Simulation summary

Within r2SCAN, an O atom (bonded to 1 In, 1 Ga and 1 Zn at 1.83 to 2.12 Å) in amorphous InGaZnO4 of low density (4.75 g/cm³) (defect-free, quenched sample 8) (remark: such values missed their lab check; a learned potential made the glass) is found to have a C_Q(¹⁷O) of 5.11 MHz and an EFG asymmetry parameter η of 0.48.